Calculated properties

| Formula | System | Method | Remark | Photon energy at which the O K-edge absorption cross section first reaches 0.25 Mb [eV] | E_centroid (O K-edge XAS, 528–548 eV) [eV] | X-ray absorption peak energy Ep (O K edge, 1st of 2 peaks) [eV] | Energy of the 2nd of 2 maxima in the oxygen K-edge X-ray absorption spectrum [eV] |
|---|---|---|---|---|---|---|---|
| reduced-density amorphous InGaZnO4 (ρ = 5.24 g cm⁻³) | O atom (of a hydroxyl; neighbours In at 2.14 Å (which has 5 O), In at 2.16 Å (5 O), Zn at 2.26 Å (5 O); H at 0.984 Å; 0.98 Å from the defect) at interstitial H (charge +1; as a hydroxyl; nearest metals In at 2.6 Å, Zn at 2.6 Å, Ga at 2.7 Å, In at 2.8 Å and Zn at 2.8 Å), smeared by 1 eV, energy axis anchored to the peak position measured for ZnO | r²SCAN with half a core hole | such values missed their lab check; a learned potential made the glass | 533.52 | 539.90 | 535.2 | 540.0 |